Task: estimate the r²SCAN on HSE06 geometries result for Be on C's site in C (Fd-3m) (charge -1, spin 1/2, about C3v symmetry, nucleus: C with 3 C at 1.50 to 1.53 Å and 1 Be at 1.63 Å, 2.72 Å from the atom with the most spin, mean of 3 alike).
Answer: integrated spin magnetization in the atom's Voronoi volume 0.042 electrons

Task: estimate the r²SCAN-D4/SMD//B3LYP-D4 result for aqueous-phase scission of the germanium–oxygen bond in Ge(OH)3-OGe(OH)3 (a molecular model for GeO2) by HF (explicit solvation by 6 further H2O, 1 mol dm⁻³ etchant, by an associative mechanism) (remark: this method missed its lab check).
Answer: complexation free energy at 25 °C (reactant complex minus separated reactants) 0.1 kJ mol⁻¹, ΔG‡(TS1) vs. separated reactants (Ge–F formation, 25 °C) 9.3 kJ mol⁻¹, ΔG of the first intermediate (adduct) vs. separated reactants at 25 °C -6.8 kJ mol⁻¹, relative free energy of the second transition structure (H transfer) at 25 °C, with the sum of the isolated reactants set to zero -2.3 kJ mol⁻¹, relative Gibbs energy of the adduct INT2 (25 °C, separated reactants as zero) 0.0 kJ mol⁻¹ and ΔG(TS3, Ge–O cleavage) vs. separated reactants at 25 °C 10.0 kJ mol⁻¹

Task: estimate the r²SCAN+rVV10 with PBEsol's Born charges and ε∞ result for rock-salt-structured CaO with Ca-site Ba substitution (1 in 16 f.u.) (stress-free, space group Im-3m, pseudocubic axes a ≤ b ≤ c, single domain at 0 K and fixed strain) (remark: this method missed its lab check).
Answer: ⟨εs⟩ 17.2, εa(0) 17.2, b-axis static dielectric constant 17.2 and static εr along c 17.2

Q: What does r²SCAN give for a potassium interstitial next to a carbon-for-oxygen substitution in α-quartz silicon(IV) oxide (spin-polarized, total moment 2 μB at charge state +1 and 1 μB at charge state 0, not the lowest-energy structure but a metastable one at charge state 0) (remark: the carrier changes its orbital on the way; such barriers missed their lab check, and real ones can be far lower)?
A: The Marcus barrier height for electron trapping at the defect with charge +1 is 0.96 eV, the classical barrier to hole trapping by the defect in charge state 0, from configuration-coordinate curves is 0.95 eV and the hole capture barrier from Marcus theory (initial charge state 0) is 0.86 eV.

Task: estimate the LAK on r²SCAN geometries result for an O atom (bonded to 3 Ga at 1.82 to 1.95 Å) (the higher in coupling of 2 such) in gallium zinc oxide (amorphous, 5 Ga per 1 Zn) (defect-free quenched configuration #3) (remark: such values missed their lab check; a learned potential made the glass).
Answer: ¹⁷O quadrupole coupling constant (C_Q) 5.71 MHz

Q: What does RPBE//rev-vdW-DF2 give for the reaction AlH(CH3)2* → Al(CH3)2* + H* on Al-terminated Al3Ta(110) precovered with 3.6 N(CH3)2 per nm² (supercell area of 1.4 nm²) (remark: the layer rearranges into a higher form than its reference, and a lower one may exist)?
A: The reverse barrier referenced to the products adsorbed separately is 0.82 eV.

Q: What does r²SCAN on HSE06 geometries give for a palladium-for-titanium substitution in antiferrodistortive strontium titanium oxide (charge -1, spin 1/2, about C1 symmetry, nucleus: Sr with 12 O at 2.56 to 2.90 Å, 3.39 Å from the atom with the most spin) (remark: some of the distortion may be the host's own)?
A: The integrated spin magnetization in the atom's Voronoi volume is -0.001 electrons.

Q: What does r²SCAN+rVV10//rev-vdW-DF2 give for the reaction Rh(acac)(cod)* → Rh(CH3C(O)CHC(CH2)O)(cod)* + H* on Rh(111) precovered with 11.4 Al per nm² (1.57 nm² cell, acac: acetylacetonate, cod: 1,5-cyclooctadiene) (remark: the same calculation in rev-vdW-DF2 missed its lab check on clean surfaces' barriers; the layer has a lower arrangement that the search missed; the surface itself rearranges; the search may have missed a lower arrangement of the layer; the slab's lower magnetic state isn't used; it binds differently on the clean surface)?
A: The change in apparent activation energy relative to the clean surface, both measured from the gas phase is -0.21 eV.

Q: What does HSE06 give for Cl on O's site in amorphous In-Ga oxide (In:Ga = 1:5) (mean over sites) (remark: a learned potential made the glass; not checked against measurements; the sites that gave a value needn't be typical)?
A: The Fermi level, counted upwards from the conduction band minimum, at which the ion takes two electrons and parts into a neutral O vacancy and a distant ion (charge +1) is 0.47 eV.

Task: estimate the PBEsol on HSE06 geometries result for a sulfur-for-nitrogen substitution next to a lithium-for-gallium substitution in wurtzite gallium mononitride (P6_3mc) (charge +1, spin 1, about Cs symmetry, nucleus: Ga with 4 N at 1.92 to 1.98 Å, 1.98 Å from the atom with the most spin, mean of 2 alike) (remark: the isotropic part lacks core polarization).
Answer: isotropic hyperfine parameter a(⁶⁹Ga) -35.9 MHz and b(⁶⁹Ga) (axial hf term, A∥ = a + 2b) 1.42 MHz

Q: What does r²SCAN+rVV10 give for the reaction N(surface) + H2O(g) + 1/2 H2(g) → O(surface) + NH3(g) on initially bare NbN(100) after replacing 10.3 N per nm² with O (0.78 nm² supercell) (remark: not checked against measurements; a rebuilt layer, which a real surface needn't reach)?
A: The average reaction energy from zero to this coverage is -0.48 eV and the average ΔE of reaction over the coverage range from 7.7 per nm² to the present coverage is -0.53 eV.

Task: estimate the r²SCAN result for a Zn atom (bonded to 4 O; 3.02 Å from the defect) at interstitial H (charge +1; as a hydroxyl; nearest metals Zn at 2.2 Å, Ga at 2.5 Å, Zn at 2.5 Å, Zn at 2.9 Å and Ga at 3.0 Å) in amorphous Ga-Zn oxide (Ga:Zn = 1:2) (remark: not checked against measurements; a learned potential made the glass; without the cell's charged background, about 0.2 eV higher per unit of positive charge; with the core hole its sign may differ).
Answer: Zn 1s binding energy shift in the initial-state approximation, relative to the Zn mean in the pristine film -0.05 eV and initial-state contribution to the Zn 1s binding energy shift, referenced to the same atom with no defect present 0.12 eV

Task: estimate the r²SCAN result for Pca2₁ ZrO2 with 6.25% Lu on cation sites, compensated by vacancies on 1.56% of O sites (Zr30Lu2O63 SQS supercell, one configuration, matched to the polar phase's (111) plane at 0% biaxial strain, own lowest-energy orientation) (remark: not checked against measurements).
Answer: ΔE relative to the polar Pca2_1 film 0.0 meV per formula unit

Q: What does binary-encounter-Bethe (BEB) theory on G0W0 levels//ωB97X-D3(BJ) give for gaseous SiH3 (name: silyl radical) (remark: not checked against measurements)?
A: The electron ionization (EI) cross-section peak energy is 56 eV.

Task: estimate the HSE06 on r²SCAN+rVV10 geometries result for Pca2₁ HfO2 with 6.25% In on cation sites, compensated by vacancies on 1.56% of O sites (uniform switching through the tetragonal structure, (111) film, ε_biax = +2%, one quasirandom Hf30In2O63 cell) (remark: not checked against measurements; the tetragonal structure is distorted).
Answer: barrier height for polarization switching 49.3 meV per formula unit

Task: estimate the HSE06 result for a missing aluminum atom next to a carbon-for-nitrogen substitution in wurtzite aluminium nitride (spin-polarized, total moment 1 μB at charge state +1 and 0 μB at charge state 0, not the lowest-energy structure but a metastable one at charge state +1) (remark: it has rearranged away from the named sites; one charge is never the lowest (negative U); the same atoms are lower as another defect).
Answer: (0/1+) defect level above the top of the valence band 2.01 eV and donor ionization energy (0/1+) 3.58 eV

Q: What does a mean-field microkinetic model on r²SCAN+rVV10//rev-vdW-DF2 (worse than guessing on published processes) give for thermal ALD of IrSi on Si-terminated IrSi(011) (axes b < a < c) from IrCp(CO)2, then Si2Cl6, then H2 (doses: 10 Pa for 2 s then 100 Pa for 10 s then 100 Pa for 10 s, with 5 s purges) (remark: this model missed its lab check; growth from the precursor alone may be false; the precursor already loosens a ligand as it lands; the model has no sink for the precursor's carbon, so any that stays limits growth; no growth of IrSi; that may be false, as this functional puts deposition too far uphill; not yet steady)?
A: The net Si deposition per ALD cycle at 300 °C is 0.014 atoms/nm².

Task: estimate the r²SCAN with HSE06 band edges result for a chromium interstitial in sphalerite (zinc(II) sulfide) (dopant-favourable growth limit, μ_Cr − μ_Cr(elemental) = -0.06 eV) (remark: a lower state may be missing; an unsure finite-size correction; not checked against measurements).
Answer: charge-state +3 formation energy (EF at the VB maximum) -0.73 eV

Task: estimate the HSE06 result for a lithium interstitial next to a substitutional platinum dopant in elemental silicon-I (charge -1, spin 1, about Cs symmetry, nucleus: Si with 1 Pt at 2.33 Å, 3 Si at 2.34 to 2.35 Å and 1 Li at 2.63 Å, 2.33 Å from the atom with the most spin) (remark: the ground state is unsure; sensitive to the k-mesh; rough, as it's sensitive to the k-mesh; the isotropic part lacks core polarization).
Answer: ²⁹Si HFC Axx (principal value of smallest magnitude) -1.46 MHz, intermediate-magnitude principal value of the ²⁹Si hyperfine tensor -2.09 MHz and ²⁹Si HF tensor principal value Aii (largest in magnitude) -18.2 MHz

Q: What does DD-r²SCAN give for a scandium-for-lanthanum substitution in hexagonal lanthanum(III) oxide (P-3m1) (total magnetization (μB): 1 for q = +1, 0 for q = 0)?
A: The total mass-weighted distortion ΔQ (+1/0) is 3.41 amu^½ Å and the maximum displacement of any atom between the q = +1 and q = 0 geometries is 0.14 Å.

Task: estimate the r²SCAN with HSE06 band edges result for an iron-for-scandium substitution in bixbyite scandium(III) oxide (substitutional site 8a, coordination number 6 with O ligands, mean bond length at the site 2.12 Å) (remark: this method missed its lab check on levels).
Answer: zero-phonon line (ZPL) for hole capture at q = -1 3.64 eV, dFC (hole capture, initial charge state -1) 0.89 eV, mean energy of the phonons coupled to hole capture by a centre of charge -1 66 meV, lower limit of the Huang-Rhys parameter for hole capture at q = -1 13.6, classical barrier for nonradiative hole capture in charge state -1 2.12 eV and spectral width of the emission at T = 300 K (h⁺ capture, initial q = -1) 0.62 eV

Task: estimate the BEEF-vdW on rev-vdW-DF2 geometries result for an ordered monolayer of the phosphonic acid C18H39O3P (R-PO(OH)2 → RPO3H* + ½ H2, R = octadecyl) on bare CoSi2(111), ending in a Si-Co-Si trilayer (3.28 molecules/nm², 2 per cell) (remark: not checked against measurements).
Answer: monolayer formation energy per molecule from the uncoated substrate and the vapor (negative values favorable) -2.82 eV and WF of the uncoated surface 5.37 eV

Task: estimate the r²SCAN result for (010) cleavage of orthorhombic molybdenum hemicarbide (Pbcn) (ζ-Fe2N type, a < c < b) (remark: this method missed its lab check; r2SCAN probably overstates the clean faces' magnetism; leaves out plastic flow and lattice trapping).
Answer: ideally brittle (Griffith) mode I toughness, minimised over crack front orientation 1.63 MPa m^0.5 and mode I critical stress intensity factor from the Griffith criterion, maximized over crack-front directions 1.66 MPa m^0.5

Task: estimate the r²SCAN+rVV10//rev-vdW-DF2 result for Al(CH3)2Cp adsorbed on Al/Cu-terminated η2-CuAl(001) (axes b < c < a) (remark: the same calculation in rev-vdW-DF2 missed its lab check on binding energies).
Answer: free energy of adsorption with harmonic vibrational contributions at 200 °C and 10 Pa -0.25 eV, free energy of adsorption with harmonic vibrational contributions at 300 °C and 10 Pa 0.04 eV and free energy of adsorption with harmonic vibrational contributions at 400 °C and 10 Pa 0.33 eV

Q: What does HSE06 give for an oxygen interstitial next to a niobium-for-hafnium substitution in m-hafnium dioxide (charge 0, spin 1/2, about C1 symmetry, nucleus: Hf with 8 O at 2.04 to 2.36 Å, 2.18 Å from the atom with the most spin) (remark: this charge is never the stable one; the isotropic part lacks core polarization)?
A: The isotropic component of the ¹⁷⁷Hf hyperfine tensor is -20.9 MHz and the dipolar ¹⁷⁷Hf hyperfine coupling constant T (A∥ = a_iso + 2T) is -0.68 MHz.

Q: What does PBEsol on r²SCAN geometries give for Bi migration by the vacancy mechanism in VN (P-6m2) (on V's site, paired with a vacancy of V) (remark: not checked against measurements; a structure wasn't relaxed in its final electronic state)?
A: The solute–vacancy binding energy (positive = attractive) is 1.14 eV.

Task: estimate the harmonic transition-state theory on optB88-vdW//rev-vdW-DF2 result for the reaction SiH4* → SiH3* + H* on Ni-terminated δ-Ni2Si(100) (axes b < a < c) precovered with 5.7 CO per nm² (1.05 nm² cell) (remark: the same calculation in rev-vdW-DF2 missed its lab check on clean surfaces' barriers; the layer rearranges into a higher form than its reference, and a lower one may exist; it may split as it lands; no saddle was found on the path).
Answer: log₁₀ of the forward rate constant kf (s⁻¹) at 200 °C 12.5, log₁₀ of the forward rate constant kf (s⁻¹) at 300 °C 12.7 and log₁₀ of the forward rate constant kf (s⁻¹) at 400 °C 12.8

Task: estimate the r²SCAN+rVV10 result for the reaction Si-H + HCl → Si-Cl + H2 of one molecule with one Si-H bond in Si52N56H16 supercell representing Si-rich amorphous SiN:H with 13 at% H (at one 1.48 Å bond picked for a low transition state, with the attacked Si bonded to 1 H and 3 N, and the leaving H to 1 Si, at the transition state) (remark: the glass is a bond-switching model).
Answer: partial-Hessian imaginary frequency (remaining host atoms fixed) 288 cm-1, Si···H separation of the attacked centre and the leaving atom 1.76 Å, Si(attacked)–Cl(molecule) distance 2.65 Å, distance between the attacking molecule's chlorine and the transferring hydrogen 1.90 Å and separation between the leaving and transferred hydrogen atoms 0.83 Å

Task: estimate the optB88-vdW//rev-vdW-DF2 result for an adlayer of acac on Ir(100) (1.86 nm² cell, acac: acetylacetonate) (remark: not checked against measurements; a forced packing, past saturation).
Answer: integral formation energy per adsorbate at 5.4 nm⁻² coverage, vs. CH4(g), H2O(g) and H2(g) 5.30 eV

Task: estimate the r²SCAN result for an O atom (bonded to 3 Ga; 3.53 Å from the defect) at interstitial H (charge -1; as H on metal; nearest metals Ga at 1.7 Å, Ga at 1.9 Å, Ga at 2.8 Å, Ga at 3.2 Å and Ga at 3.3 Å) in amorphous Ga2O3 (remark: not checked against measurements; a learned potential made the glass; usually not the lowest form at this charge; without the cell's charged background, about 0.2 eV higher per unit of positive charge; with the core hole its sign may differ).
Answer: O 1s binding energy shift in the initial-state approximation, relative to the O mean in the pristine film 0.38 eV and initial-state contribution to the O 1s binding energy shift, referenced to the same atom with no defect present -0.06 eV

Task: estimate the HSE06 ΔSCF on r²SCAN geometries result for the nearest metal to an H on metal at interstitial H (charge -1) in amorphous In-Ga-Zn oxide (In:Ga:Zn = 4:1:1) (remark: not checked against measurements; a learned potential made the glass; without the cell's charged background, about 0.2 eV higher per unit of positive charge; some sites aren't minima in HSE06; some sites include a lasting rearrangement of the glass; most sites probably have a lower form).
Answer: average In 3d binding energy shift for 15 sites occupied by In, with respect to the In average in the defect-free film -0.10 eV, In 3d binding energy minus its mean value in the defect-free film (minimum over 15 In sites) -0.45 eV, ΔBE(In 3d) relative to the In mean in the defect-free film (max of 15 In sites) 0.21 eV and chemical shift of the In 3d binding energy with respect to its average in the defect-free film, averaged over the 9 In atoms bound to 4 O and 1 H -0.07 eV

Q: What does transition-state theory on r²SCAN+rVV10 give for the Zn adatom on single-layer 1T-PtS2 (remark: this method missed its lab check on barriers)?
A: The single-path hopping rate in the most favourable direction at 25 °C is 3.3e+10 s⁻¹, the single-path hopping rate in the most favourable direction at 100 °C is 1e+11 s⁻¹ and the single-path hopping rate in the most favourable direction at 250 °C is 3.6e+11 s⁻¹.